First-principles data

r2SCAN+rVV10 run on isolated W adatom at a close-packed step edge of Pd(100) (remark: this method missed its lab check on metal adatoms; the adatom is metastable, as it's lower once it enters or rearranges the surface; the slab's magnetism may be an artefact) finished: step-foot adsorption energy, E_ads = E(slab+atom) − E(slab) − E(atom) = -7.024 eV
RPBE run on isolated Fe adatom at a close-packed step edge of Mo(110) (remark: the same calculation in r2SCAN+rVV10 missed its lab check on metal adatoms) finished: step-foot adsorption energy, E_ads = E(slab+atom) − E(slab) − E(atom) = -4.190 eV
PBEsol run on isolated Mn adatom at the A-type step (square microfacet) of Os(0001) (remark: the same calculation in r2SCAN+rVV10 missed its lab check on metal adatoms) finished: step-foot adsorption energy, E_ads = E(slab+atom) − E(slab) − E(atom) = -5.198 eV
PBEsol run on isolated Zn adatom at the A-type step (square microfacet) of Rh(111) (remark: the same calculation in r2SCAN+rVV10 missed its lab check on metal adatoms) finished: step-foot adsorption energy, E_ads = E(slab+atom) − E(slab) − E(atom) = -2.916 eV
RPBE run on isolated Zn adatom at a close-packed step edge of Al(100) (remark: the same calculation in r2SCAN+rVV10 missed its lab check on metal adatoms) finished: step-foot adsorption energy, E_ads = E(slab+atom) − E(slab) − E(atom) = -0.766 eV
PBEsol run on isolated Bi adatom at the A-type step (square microfacet) of Ir(111) (remark: the same calculation in r2SCAN+rVV10 missed its lab check on metal adatoms) finished: step-foot adsorption energy, E_ads = E(slab+atom) − E(slab) − E(atom) = -5.694 eV
r2SCAN+rVV10 run on isolated Ir adatom at the A-type step (square microfacet) of Pt(111) (remark: this method missed its lab check on metal adatoms; functionals disagree on its spin; the slab's magnetism may be an artefact) finished: step-foot adsorption energy, E_ads = E(slab+atom) − E(slab) − E(atom) = -6.228 eV
r2SCAN+rVV10 run on single Zn adatom at a B-type step on Zn(0001) (remark: this method missed its lab check on metal adatoms) finished: step-foot adsorption energy, E_ads = E(slab+atom) − E(slab) − E(atom) = -1.311 eV